First-principles data

r2SCAN run on AsN4Y3 [R3m] finished: modulus of rigidity (G) = 84 GPa, Young's modulus E = 209 GPa
r2SCAN+rVV10, from the optical spectrum run on InSb10Te [P3m1] finished: Drude plasma frequency = 2.58 eV
r2SCAN+rVV10 run on GePbSeTe [R3m] finished: volume per atom = 28.4 Å³/atom
anisotropic Eliashberg theory in r2SCAN run on actinium lead selenide (Ac2PbSe) [Cmcm] finished: T_c (anisotropic Eliashberg, r2SCAN) = 2.0 K
r2SCAN+D4 run on CdS2Sb2Se2 [R-3m] finished: volume per atom = 24.6 Å³/atom
r2SCAN+rVV10 run on thallium lead bromide (Tl6PbBr8) [R-3] finished: magnetic moment per atom = 0.00 Bohr magnetons per atom
r2SCAN run on HfCo5 [P6/mmm] finished: ρ = 10.30 g/cm3, E_compound − E_competing phases = 89 meV/atom, E_coh per atom = 5.07 eV atom⁻¹, N(E_F) = 1.04 per eV per atom
r2SCAN run on Sc2Se3 [Fddd] finished: bulk elastic modulus = 52 GPa
r2SCAN run on cadmium beryllium selenide (CdBe5Se6) [P31m], (11-20) surface plane finished: surface energy = 0.43 J m-2
r2SCAN+rVV10 run on MgZnAs2 [Pca21] finished: volume per atom = 20.4 Å³/atom
G0W0 from r2SCAN (with r2SCAN's spin-orbit coupling added) run on Zn4InPTe4 [R3m] finished: theoretical lowest direct energy gap at the G0W0 level including spin–orbit interaction = 1.43 eV, smallest vertical gap minus band gap by single-shot GW including spin-orbit effects = 0.00 eV
r2SCAN run on GeSi2H4 [P21/c] finished: formation energy per atom = 0.03 eV atom⁻¹
r2SCAN run on calcium yttrium aluminum oxide (CaYAlO4) [I4mm] finished: magnetic moment per atom = 0.00 Bohr magnetons per atom
r2SCAN run on AsLiO4Sr [P31c] finished: modulus of rigidity (G) = 38 GPa, Young's modulus E = 96 GPa
r2SCAN run on potassium gallium telluride (KGa5Te8) [P2] finished: formation energy per atom = -0.51 eV atom⁻¹
r2SCAN+rVV10 run on Ba6IrO2 [C2/c] finished: volume per atom = 42.6 Å³/atom